First-principles data

bixbyite In2O3, P replacing O, charge +5, P relaxed off the site, like an interstitial beside a vacancy, no free-carrier scattering, 1e20 defects/cm³ / r2SCAN + T-matrix and Boltzmann transport (remark: this method missed its lab check on dopants that give free carriers; the defect's scattering is probably a little low; may not be converged in the phonon mesh; rough, as an atom is too loosely held to be harmonic) / phonon thermal conductivity at 300 K with mean free paths limited to 20 nm by boundary scattering 2.70 W m⁻¹ K⁻¹ / phonon thermal conductivity at 300 K with mean free paths limited to 100 nm by boundary scattering 3.43 W m⁻¹ K⁻¹ / phonon thermal conductivity at 300 K with mean free paths limited to 1000 nm by boundary scattering 4.27 W m⁻¹ K⁻¹
wurtzite GaN in P63mc, Fe on Ga's site, charge +1, 4 unpaired electrons, no free-carrier scattering, 1e20 defects/cm³ / PBEsol (partly with r2SCAN force constants) + T-matrix and Boltzmann transport (remark: the same calculation in r2SCAN missed its lab check on dopants that give free carriers; the defect's scattering is probably a little low; leaves out scattering by the defect's spin or reorientation; from a small supercell, whose images affect the defect strongly; sensitive to a small gap between the defect's levels) / 300 K lattice thermal conductivity k_⊥c 115 W m⁻¹ K⁻¹ / phonon thermal conductivity parallel to the c-axis at T = 300 K 103 W m⁻¹ K⁻¹
cubic GaAs, Zr replacing Ga, charge +1, no free-carrier scattering / r2SCAN + T-matrix and Boltzmann transport (remark: this method missed its lab check on dopants that give free carriers; the defect's scattering is probably a little low) / κ_ph (T = 300 K, n_def = 1 × 10¹⁷ cm⁻³) 42.5 W m⁻¹ K⁻¹ / k_L (300 K, defect conc. 1e18 cm⁻³) 42.0 W m⁻¹ K⁻¹ / lattice thermal conductivity at 300 K for a defect concentration of 1 × 10¹⁹ cm⁻³ 38.0 W m⁻¹ K⁻¹ / κ_latt(300 K) at a defect concentration of 1×10²⁰ cm⁻³ 24.1 W m⁻¹ K⁻¹ / lattice part of the thermal conductivity at 300 K with 1 × 10²¹ defects per cm³ 9.78 W m⁻¹ K⁻¹
4H-SiC in P63mc, Zn interstitial defect, 4H polytype, charge +2, no free-carrier scattering, averaged over directions / HSE06 (partly with r2SCAN force constants) + T-matrix and Boltzmann transport (remark: the same calculation in r2SCAN missed its lab check on dopants that give free carriers; the defect's scattering is probably a little low) / κ_ph (T = 300 K, n_def = 1 × 10¹⁷ cm⁻³) 468 W m⁻¹ K⁻¹ / k_L (300 K, defect conc. 1e18 cm⁻³) 446 W m⁻¹ K⁻¹ / lattice thermal conductivity at 300 K for a defect concentration of 1 × 10¹⁹ cm⁻³ 346 W m⁻¹ K⁻¹ / κ_latt(300 K) at a defect concentration of 1×10²⁰ cm⁻³ 181 W m⁻¹ K⁻¹
cassiterite (SnO2), Mg replacing Sn, charge -2, no free-carrier scattering, 1e20 defects/cm³, averaged over directions / PBEsol (partly with r2SCAN force constants) + T-matrix and Boltzmann transport (remark: the same calculation in r2SCAN missed its lab check on dopants that give free carriers; the defect's scattering is probably a little low) / κ_lat at 300 K with the defect modeled as a pure force-constant perturbation 30.9 W m⁻¹ K⁻¹
MgO in Fm-3m, B on O's site, charge +3, B relaxed off the site, like an interstitial beside a vacancy, no free-carrier scattering, 1e20 defects/cm³ / r2SCAN + T-matrix and Boltzmann transport (remark: this method missed its lab check on dopants that give free carriers) / κ_L (300 K, defect mass perturbation only) 53.4 W m⁻¹ K⁻¹
cubic diamond (C), Mg interstitial defect, charge +2, no free-carrier scattering, 1e20 defects/cm³ / PBEsol (partly with r2SCAN force constants) + T-matrix and Boltzmann transport (remark: the same calculation in r2SCAN missed its lab check on dopants that give free carriers; from a small supercell, whose images affect the defect strongly) / κ_lat at 300 K with defect-induced IFC changes alone (defect mass set to zero) 666 W m⁻¹ K⁻¹
corundum-type Ga2O3, Zn replacing Ga, charge -1, no free-carrier scattering, 1e20 defects/cm³, averaged over directions / PBEsol (partly with r2SCAN force constants) + T-matrix and Boltzmann transport (remark: the same calculation in r2SCAN missed its lab check on dopants that give free carriers; the defect's scattering is probably a little low) / phonon thermal conductivity at 300 K with mean free paths limited to 20 nm by boundary scattering 5.58 W m⁻¹ K⁻¹ / phonon thermal conductivity at 300 K with mean free paths limited to 100 nm by boundary scattering 8.59 W m⁻¹ K⁻¹ / phonon thermal conductivity at 300 K with mean free paths limited to 1000 nm by boundary scattering 12.6 W m⁻¹ K⁻¹
cubic InP in F-43m, Si replacing P, charge -1, no free-carrier scattering / HSE06 (partly with r2SCAN force constants) + T-matrix and Boltzmann transport (remark: the same calculation in r2SCAN missed its lab check on dopants that give free carriers; the defect's scattering is probably a little low; the change in the bonds probably reaches beyond the atoms calculated) / κ_ph (T = 300 K, n_def = 1 × 10¹⁷ cm⁻³) 71.7 W m⁻¹ K⁻¹ / k_L (300 K, defect conc. 1e18 cm⁻³) 71.5 W m⁻¹ K⁻¹ / lattice thermal conductivity at 300 K for a defect concentration of 1 × 10¹⁹ cm⁻³ 69.3 W m⁻¹ K⁻¹ / κ_latt(300 K) at a defect concentration of 1×10²⁰ cm⁻³ 55.7 W m⁻¹ K⁻¹ / lattice part of the thermal conductivity at 300 K with 1 × 10²¹ defects per cm³ 30.0 W m⁻¹ K⁻¹
2H-AlN, O interstitial defect, charge -2, no free-carrier scattering, averaged over directions / PBEsol (partly with r2SCAN force constants) + T-matrix and Boltzmann transport (remark: the same calculation in r2SCAN missed its lab check on dopants that give free carriers; the defect's scattering is probably a little low) / κ_ph (T = 300 K, n_def = 1 × 10¹⁷ cm⁻³) 311 W m⁻¹ K⁻¹ / k_L (300 K, defect conc. 1e18 cm⁻³) 298 W m⁻¹ K⁻¹ / lattice thermal conductivity at 300 K for a defect concentration of 1 × 10¹⁹ cm⁻³ 230 W m⁻¹ K⁻¹ / κ_latt(300 K) at a defect concentration of 1×10²⁰ cm⁻³ 101 W m⁻¹ K⁻¹ / lattice part of the thermal conductivity at 300 K with 1 × 10²¹ defects per cm³ 28.9 W m⁻¹ K⁻¹
beta-Si3N4 in P63/m, S on N's site, 2c (on the threefold axis) N site, charge +1, no free-carrier scattering, 1e20 defects/cm³ / HSE06 (partly with r2SCAN force constants) + T-matrix and Boltzmann transport (remark: the same calculation in r2SCAN missed its lab check on dopants that give free carriers; the defect's scattering is probably a little low; this method makes the pure crystal's conductivity far too high) / 300 K lattice thermal conductivity k_⊥c 92.0 W m⁻¹ K⁻¹ / phonon thermal conductivity parallel to the c-axis at T = 300 K 185 W m⁻¹ K⁻¹
cubic GaSb, Si replacing Ga, charge +1, no free-carrier scattering, 1e20 defects/cm³ / PBEsol (partly with r2SCAN force constants) + T-matrix and Boltzmann transport (remark: the same calculation in r2SCAN missed its lab check on dopants that give free carriers; the defect's scattering is probably a little low; the host's gap nearly or wholly closes in this functional) / phonon thermal conductivity at 300 K with mean free paths limited to 20 nm by boundary scattering 3.71 W m⁻¹ K⁻¹ / phonon thermal conductivity at 300 K with mean free paths limited to 100 nm by boundary scattering 7.96 W m⁻¹ K⁻¹ / phonon thermal conductivity at 300 K with mean free paths limited to 1000 nm by boundary scattering 16.2 W m⁻¹ K⁻¹
zinc-blende InAs, Sb replacing As, neutral, 1e20 defects/cm³ / r2SCAN + T-matrix and Boltzmann transport (remark: this method missed its lab check; the host's gap nearly or wholly closes in this functional) / phonon thermal conductivity at 300 K with mean free paths limited to 20 nm by boundary scattering 3.10 W m⁻¹ K⁻¹ / phonon thermal conductivity at 300 K with mean free paths limited to 100 nm by boundary scattering 6.61 W m⁻¹ K⁻¹ / phonon thermal conductivity at 300 K with mean free paths limited to 1000 nm by boundary scattering 13.1 W m⁻¹ K⁻¹
monoclinic HfO2 in P21/c, Li interstitial defect, charge +1, no free-carrier scattering, 1e20 defects/cm³, axes a < b < c / r2SCAN + T-matrix and Boltzmann transport (remark: this method missed its lab check on dopants that give free carriers; the defect's scattering is probably a little low; the host's anharmonic force constants fit less well than usual) / lattice thermal conductivity along the a axis at 300 K 12.2 W m⁻¹ K⁻¹ / κ_ph (∥ b, T = 300 K) 13.2 W m⁻¹ K⁻¹ / lattice thermal conductivity κ_L along c* at 300 K 10.3 W m⁻¹ K⁻¹
ZnInGaO4 in R3m, H replacing O, ordered model, (1 Ga + 3 Zn)-coordinated O site, charge +1, no free-carrier scattering, 1e20 defects/cm³ / HSE06 (partly with r2SCAN force constants) + T-matrix and Boltzmann transport (remark: the same calculation in r2SCAN missed its lab check on dopants that give free carriers; the defect's scattering is probably a little low; the real, disordered material conducts heat much less well) / 300 K lattice thermal conductivity k_⊥c 22.7 W m⁻¹ K⁻¹ / phonon thermal conductivity parallel to the c-axis at T = 300 K 17.0 W m⁻¹ K⁻¹
c-BN, H replacing N, charge -2, H relaxed off the site, like an interstitial beside a vacancy, no free-carrier scattering, 1e20 defects/cm³ / r2SCAN + T-matrix and Boltzmann transport (remark: this method missed its lab check on dopants that give free carriers; the defect's scattering is probably a little low) / κ_lat at 300 K with the defect modeled as a pure force-constant perturbation 322 W m⁻¹ K⁻¹
wurtzite InN in P63mc, P replacing N, neutral, 1e20 defects/cm³, averaged over directions / r2SCAN + T-matrix and Boltzmann transport (remark: this method missed its lab check) / phonon thermal conductivity at 300 K with mean free paths limited to 20 nm by boundary scattering 10.3 W m⁻¹ K⁻¹ / phonon thermal conductivity at 300 K with mean free paths limited to 100 nm by boundary scattering 23.3 W m⁻¹ K⁻¹ / phonon thermal conductivity at 300 K with mean free paths limited to 1000 nm by boundary scattering 45.4 W m⁻¹ K⁻¹
diamond cubic Si in Fd-3m, Ru on Si's site, neutral, 1e20 defects/cm³ / r2SCAN + T-matrix and Boltzmann transport (remark: this method missed its lab check) / κ_L (300 K, defect mass perturbation only) 84.3 W m⁻¹ K⁻¹ / κ_lat at 300 K with the defect modeled as a pure force-constant perturbation 133 W m⁻¹ K⁻¹
zinc-blende GeSi, N replacing Ge, ordered model, neutral, 1 unpaired electron, N relaxed off the site, 1e20 defects/cm³ / PBEsol (partly with r2SCAN force constants) + T-matrix and Boltzmann transport (remark: the same calculation in r2SCAN missed its lab check; leaves out scattering by the defect's spin or reorientation; from a small supercell, whose images affect the defect strongly; the real, disordered material conducts heat much less well) / phonon thermal conductivity at 300 K with mean free paths limited to 20 nm by boundary scattering 6.44 W m⁻¹ K⁻¹ / phonon thermal conductivity at 300 K with mean free paths limited to 100 nm by boundary scattering 11.8 W m⁻¹ K⁻¹ / phonon thermal conductivity at 300 K with mean free paths limited to 1000 nm by boundary scattering 20.4 W m⁻¹ K⁻¹
alpha-Al2O3, Si replacing Al, charge -1, no free-carrier scattering, 1e20 defects/cm³, averaged over directions / HSE06 (partly with r2SCAN force constants) + T-matrix and Boltzmann transport (remark: the same calculation in r2SCAN missed its lab check on dopants that give free carriers; the defect's scattering is probably a little low) / phonon thermal conductivity at 300 K with mean free paths limited to 20 nm by boundary scattering 10.2 W m⁻¹ K⁻¹ / phonon thermal conductivity at 300 K with mean free paths limited to 100 nm by boundary scattering 15.5 W m⁻¹ K⁻¹ / phonon thermal conductivity at 300 K with mean free paths limited to 1000 nm by boundary scattering 22.4 W m⁻¹ K⁻¹